Computed values

weberite-type AlZnAg2F7, mercury dopant on a silver site (Hg_Ag) (8-fold site), 1 in 8
functional: mBEEF
calculated widest gap near the Fermi level: 1.331 eV
calculated gap between filled and empty levels: 0.372 eV

Bi2Au3Rb2Fr in R-3m
functional: r2SCAN50
calculated widest gap near the Fermi level: 3.550 eV
calculated gap between filled and empty levels: 3.550 eV

YScGe2O7 in C2, neutral Sc-on-Ge antisite, 33-atom cell
functional: DFT-LDA
calculated widest gap near the Fermi level: 3.932 eV
calculated gap between filled and empty levels: 0.127 eV

Zn2SiO4 in I-42d
functional: HISS
calculated widest gap near the Fermi level: 5.842 eV
calculated gap between filled and empty levels: 5.842 eV
experimental value: Zn2SiO4 (willemite, R-3): band gap = 5.4 eV

InBi3S6 in Cm
functional: rVV10
calculated widest gap near the Fermi level: 0.665 eV
calculated gap between filled and empty levels: 0.665 eV

CoAuO2 in R-3m, neutral gold-on-cobalt antisite defect (Au_Co), 28-atom cell
functional: r2SCAN+rVV10
calculated widest gap near the Fermi level: 0.203 eV
calculated gap between filled and empty levels: 0.000 eV

spinel Ni2GeO4
functional: PBE0
calculated widest gap near the Fermi level: 4.471 eV
calculated gap between filled and empty levels: 4.471 eV
largest spin moment on one atom: 1.738 μB
experimental value: ordered moment = 2.2 μB (spinel, for Ni, neutron diffraction)

TaLaN2O in Fmm2
functional: DFT (PBEsol)
calculated widest gap near the Fermi level: 0.830 eV
calculated gap between filled and empty levels: 0.830 eV
experimental value: TaLaN2O (phase not stated): optical gap = 2.0 eV (powder, diffuse reflectance onset)

SnMgO2 in Aem2, neutral native oxygen interstitial (O_i), 32-atom cell
functional: HSE06+D3(BJ)
remark: doubtful
calculated widest gap near the Fermi level: 0.726 eV

Nb3NaO8 in Pmmn, tantalum dopant on a niobium site (Ta_Nb) (4-fold site), 1 in 12
functional: HISS
calculated widest gap near the Fermi level: 4.941 eV
calculated gap between filled and empty levels: 4.941 eV

AlNbO4 in P2/c, neutral Al vacancy, 48-atom cell
functional: HSE06 hybrid DFT
calculated widest gap near the Fermi level: 3.112 eV
calculated gap between filled and empty levels: 0.220 eV
net spin moment of the cell: 3 μB
largest spin moment on one atom: 0.710 μB

orthorhombic perovskite ZnGeO3, selenium dopant on a zinc site (Se_Zn), 1 in 8
functional: evGW@r2SCAN
remark: doubtful
calculated widest gap near the Fermi level: 2.589 eV

LaCsSTe in R3m
functional: DD-RSH-CAM
calculated widest gap near the Fermi level: 2.890 eV
calculated gap between filled and empty levels: 2.890 eV

GeSi5 in P63mc
functional: HSE06 hybrid DFT
calculated widest gap near the Fermi level: 0.966 eV
calculated gap between filled and empty levels: 0.966 eV

BeSe in P-3m1, sulfur dopant on a selenium site (S_Se), 1 in 18
functional: HSE06+D3(BJ)
calculated widest gap near the Fermi level: 3.826 eV
calculated gap between filled and empty levels: 3.826 eV
experimental value: undoped BeSe (F-43m): band gap = 4.0 eV

SnGe3Si2N8 in R-3m
functional: DSH
calculated widest gap near the Fermi level: 3.129 eV
calculated gap between filled and empty levels: 3.129 eV

CdAs2 in I4122, vanadium dopant on a cadmium site, 1 in 16
functional: DD-RSH-CAM
remark: doubtful
calculated widest gap near the Fermi level: 0.835 eV
experimental value: undoped CdAs2 (tetragonal, I4122): band gap = 1.0 eV

corundum-type In2O3 in R-3c, Cu substituting for In, 1 in 12
functional: DFT (PBEsol)
calculated widest gap near the Fermi level: 0.615 eV
calculated gap between filled and empty levels: 0.615 eV
experimental value: undoped In2O3 (corundum (α), R-3c): optical gap = 3.7 eV

Cs2MnF5 in P4/mmm, Co substituting for Mn, 1 in 4
functional: HSE06 hybrid DFT
remark: not the ground state; doubtful
calculated widest gap near the Fermi level: 1.319 eV

MnCl2Br2 in P-1
functional: CAM-B3LYP
calculated widest gap near the Fermi level: 3.929 eV
calculated gap between filled and empty levels: 3.929 eV
largest spin moment on one atom: 3.481 μB

SnPb3S4 in Pmn21, neutral tin-on-lead antisite defect (Sn_Pb) (site 1 of 2), 32-atom cell
functional: HSE06 hybrid DFT
calculated widest gap near the Fermi level: 1.229 eV
calculated gap between filled and empty levels: 1.229 eV

TiGeTe4 in Cmc21
functional: r2SCAN+D3(BJ)
calculated widest gap near the Fermi level: 0.338 eV
calculated gap between filled and empty levels: 0.338 eV

Sn2GeSiO8 in Imm2
functional: DFT (PBEsol)
calculated widest gap near the Fermi level: 1.677 eV
calculated gap between filled and empty levels: 1.677 eV

IrBiSe in P213
functional: DFT (PBEsol)
calculated widest gap near the Fermi level: 0.561 eV
calculated gap between filled and empty levels: 0.561 eV

BaGaTaO5 in C2/c
functional: r2SCAN+D3(BJ)-ATM
calculated widest gap near the Fermi level: 3.986 eV
calculated gap between filled and empty levels: 3.986 eV

Al2GaInP4 in R3m, neutral vacancy on the phosphorus sublattice (V_P) (next to 1 Al and 3 In), 32-atom cell
functional: PBE0
remark: doubtful
calculated widest gap near the Fermi level: 0.832 eV
net spin moment of the cell: 0.496 μB
largest spin moment on one atom: 0.065 μB

Bi2Se3O10 in C2/c, lead dopant on a bismuth site (Pb_Bi), 1 in 4
functional: HSE06 hybrid DFT
calculated widest gap near the Fermi level: 3.575 eV
calculated gap between filled and empty levels: 1.428 eV
net spin moment of the cell: 1 μB
largest spin moment on one atom: 0.311 μB

CdAgKSe2 in P-1, bismuth dopant on a selenium site (Bi_Se), 1 in 12
functional: ωB97X
remark: doubtful
calculated widest gap near the Fermi level: 4.988 eV

ordered PbS0.75Se0.25 in Cmmm
functional: HSE06 hybrid DFT
calculated widest gap near the Fermi level: 0.771 eV
calculated gap between filled and empty levels: 0.771 eV

Sn3GeS2Se6 in P3m1
functional: HSE06+D3(BJ)
calculated widest gap near the Fermi level: 0.678 eV
calculated gap between filled and empty levels: 0.678 eV

ZrSe3 in P21/m
functional: HSE06 hybrid DFT
calculated widest gap near the Fermi level: 1.018 eV
calculated gap between filled and empty levels: 1.018 eV
experimental value: optical gap = 1.2 eV (ZrSe3 type, optical absorption)

Ti3SrBa2O9 in Cmm2, neutral vacancy on the oxygen sublattice (V_O) (site 2 of 4), 30-atom cell
functional: HSE06 hybrid DFT
remark: doubtful: the moment doesn't fit the electron count, so bands are partly filled on this k-mesh
calculated widest gap near the Fermi level: 2.635 eV
calculated gap between filled and empty levels: 0.000 eV
net spin moment of the cell: 1.25 μB
largest spin moment on one atom: 0.159 μB